Simulation summary

| Crystal | Space group | System | Functional | Remark | Result |
|---|---|---|---|---|---|
| tetragonal CrPt5P | No. 123 | neutral vacant Cr site (VCr), 28-atom supercell | N12 | - | near-Fermi-level density of states (DOS, window half-width ≈ 0.4 eV) 0.720 states/eV per atom; electron spin polarization in an energy window around EF 56.31 %; net spin magnetisation per cell 8.019 Bohr magnetons; largest local magnetic moment (spin contribution) 2.629 Bohr magnetons |
| Cu3Au-type TaIr3 | - | Pd atom occupying an Ir lattice site (PdIr), 1 in every 24 substituted | r2SCAN meta-GGA | - | near-Fermi-level density of states (DOS, window half-width ≈ 0.4 eV) 0.348 states/eV per atom |
| trigonal HfNb5C3N3 | No. 156 | neutral vacant C site (VC) (site 3 of 3), 48-atom supercell | HSE06 hybrid DFT | - | near-Fermi-level density of states (DOS, window half-width ≈ 0.4 eV) 0.258 states/eV per atom |
| cubic Ca6Mg2N | No. 225 | neutral vacant Ca site (VCa), 36-atom supercell | HSE06 hybrid DFT | - | near-Fermi-level density of states (DOS, window half-width ≈ 0.4 eV) 0.639 states/eV per atom |
| monoclinic Hf4Pt3Au | No. 6 | Pd atom occupying an Au lattice site (PdAu), 1 in every 4 substituted | r2SCAN meta-GGA | - | near-Fermi-level density of states (DOS, window half-width ≈ 0.4 eV) 0.597 states/eV per atom |
| monoclinic TaSiC2 | No. 8 | - | r2SCAN meta-GGA | - | near-Fermi-level density of states (DOS, window half-width ≈ 0.4 eV) 0.281 states/eV per atom |
| 2H-niobium(IV) selenide | No. 194 | N atom occupying a Se lattice site (NSe), 1 in every 16 substituted | GFN1-xTB (tight binding) | doubtful: it relaxed to a cell whose proportions differ from the given one's by over 8% | near-Fermi-level density of states (DOS, window half-width ≈ 0.4 eV) 1.084 states/eV per atom |
| In2GaTe2Se | I4mm | neutral Te-on-Ga antisite, 30-atom cell | r2SCAN meta-GGA | - | near-Fermi-level density of states (DOS, window half-width ≈ 0.4 eV) 0.385 states/eV per atom |
| orthorhombic La2Cu2AlGa5 | No. 38 | - | r²SCAN+D3(BJ)-ATM+SOC | - | near-Fermi-level density of states (DOS, window half-width ≈ 0.4 eV) 0.311 states/eV per atom; alloy formation enthalpy from the I4mm parent compounds LaCuGa3 and LaCuAl3 14.50 meV/atom |
| orthorhombic TiTaB3 | No. 63 | neutral Ta-on-Ti antisite defect (TaTi), 50-atom supercell | HSE06 hybrid DFT | - | near-Fermi-level density of states (DOS, window half-width ≈ 0.4 eV) 0.162 states/eV per atom |
| tetragonal MnAu12Ag3 | No. 123 | - | r2SCAN meta-GGA | doubtful | near-Fermi-level density of states (DOS, window half-width ≈ 0.4 eV) 0.305 states/eV per atom |
| tetragonal PdAsO4 | No. 109 | - | HSE06 hybrid DFT | - | near-Fermi-level density of states (DOS, window half-width ≈ 0.4 eV) 0.213 states/eV per atom |
| Nb2AlC MAX phase | P63/mmc | Ge substituting for C, 1 in 8 | DFT (PBEsol) | - | near-Fermi-level density of states (DOS, window half-width ≈ 0.4 eV) 0.404 states/eV per atom |
| hexagonal Mg4IrRhSn2 | No. 187 | neutral Rh-on-Mg antisite defect (RhMg) (next to 1 Ir, 4 Mg, 3 Rh and 3 Sn), 32-atom supercell | r²SCAN+SOC | - | near-Fermi-level density of states (DOS, window half-width ≈ 0.4 eV) 0.411 states/eV per atom |
| tetragonal Sc2ZrGaN | No. 123 | - | HSE06 hybrid DFT | - | near-Fermi-level density of states (DOS, window half-width ≈ 0.4 eV) 0.410 states/eV per atom |
| tetragonal LuCr4Al8 | No. 139 | - | mBEEF | - | near-Fermi-level density of states (DOS, window half-width ≈ 0.4 eV) 0.540 states/eV per atom; electron spin polarization in an energy window around EF -12.12 % |
| triclinic Sn2Ge5 | No. 2 | Si atom occupying a Ge lattice site (SiGe) (site 2 of 5), 1 in every 20 substituted | OFR2 | - | near-Fermi-level density of states (DOS, window half-width ≈ 0.4 eV) 0.068 states/eV per atom |
| trigonal Ba3CaRh2O9 | No. 164 | F atom occupying an O lattice site (FO) (next to 1 Rh), 1 in every 18 substituted | r²SCAN+rVV10 | - | near-Fermi-level density of states (DOS, window half-width ≈ 0.4 eV) 0.329 states/eV per atom; electron spin polarization in an energy window around EF -85.62 %; net spin magnetisation per cell 7 Bohr magnetons; largest local magnetic moment (spin contribution) 0.949 Bohr magnetons |
| D024 TiPt3 | P63/mmc | Sc substituting for Pt (site 1 of 2), 1 in 24 | HSE06 hybrid DFT | - | near-Fermi-level density of states (DOS, window half-width ≈ 0.4 eV) 0.311 states/eV per atom |
| cubic Laves phase NbCr2 | - | vanadium atom occupying a Cr lattice site, 1 in every 16 substituted | MS0 | - | near-Fermi-level density of states (DOS, window half-width ≈ 0.4 eV) 0.922 states/eV per atom |
| orthorhombic Au8CdInSb6 | No. 71 | - | DFT (PBEsol) | - | near-Fermi-level density of states (DOS, window half-width ≈ 0.4 eV) 0.436 states/eV per atom; alloy formation enthalpy from the Cmmm parent compounds Au4InSb3 and Au4CdSb3 -1.110 meV/atom |
| tetragonal CuAl7 | No. 123 | neutral Cu-on-Al antisite defect (CuAl) (site 3 of 4), 32-atom supercell | HSE06 hybrid DFT | - | near-Fermi-level density of states (DOS, window half-width ≈ 0.4 eV) 0.321 states/eV per atom |
| tetragonal Zn4Cd3InGa4 | No. 107 | - | r2SCAN meta-GGA | - | near-Fermi-level density of states (DOS, window half-width ≈ 0.4 eV) 0.321 states/eV per atom; alloy formation enthalpy from the P4/nmm parent compounds ZnInGa and ZnCdGa 0.148 meV/atom |
| tetragonal Mo6PtNi | No. 123 | Re atom occupying a Mo lattice site (ReMo) (next to 8 Mo and 4 Ni), 1 in every 24 substituted | SG4 | - | near-Fermi-level density of states (DOS, window half-width ≈ 0.4 eV) 0.862 states/eV per atom |
| tetragonal ordered Ni7Ga0.5Al0.5 | No. 123 | neutral vacant Ni site (VNi) (site 4 of 5), 32-atom supercell | r2SCAN meta-GGA | - | near-Fermi-level density of states (DOS, window half-width ≈ 0.4 eV) 0.963 states/eV per atom; electron spin polarization in an energy window around EF -63.34 %; net spin magnetisation per cell 16.05 Bohr magnetons; largest local magnetic moment (spin contribution) 0.911 Bohr magnetons |
| Zr10FeSb5 | C2 | neutral Zr vacancy (15-fold site), 32-atom cell | r2SCAN meta-GGA | - | near-Fermi-level density of states (DOS, window half-width ≈ 0.4 eV) 0.777 states/eV per atom; electron spin polarization in an energy window around EF -0.75 %; net spin magnetisation per cell 4.691 Bohr magnetons; largest local magnetic moment (spin contribution) 2.804 Bohr magnetons |
| triclinic ZrTiZn4Al10 | No. 2 | - | r²SCAN+SOC | - | near-Fermi-level density of states (DOS, window half-width ≈ 0.4 eV) 0.308 states/eV per atom |
| cubic ZrIrCoZn | No. 216 | Fe atom occupying an Ir lattice site (FeIr), 1 in every 8 substituted | r²SCAN+rVV10 | doubtful: a missing or small moment may come from starting with too little spin, or none | near-Fermi-level density of states (DOS, window half-width ≈ 0.4 eV) 0.308 states/eV per atom |
| TiMoSe2Te2 | P3m1 | - | MN15-L | - | near-Fermi-level density of states (DOS, window half-width ≈ 0.4 eV) 0.407 states/eV per atom |
| Sc4Rh2PtGa | R-3m | neutral Ga vacancy, 32-atom cell | DFT (PBEsol) | - | near-Fermi-level density of states (DOS, window half-width ≈ 0.4 eV) 0.569 states/eV per atom |
| Ti4AuC2Sb | P-6m2 | - | TM | - | near-Fermi-level density of states (DOS, window half-width ≈ 0.4 eV) 0.648 states/eV per atom |
| tetragonal Pd2CuIn | No. 123 | Co atom occupying a Cu lattice site (CoCu), 1 in every 8 substituted | r2SCAN meta-GGA | doubtful: the run may have ended in a false, metastable or unconverged electronic or spin state | near-Fermi-level density of states (DOS, window half-width ≈ 0.4 eV) 0.279 states/eV per atom; electron spin polarization in an energy window around EF -15.12 %; net spin magnetisation per cell 2.022 Bohr magnetons; largest local magnetic moment (spin contribution) 2.157 Bohr magnetons |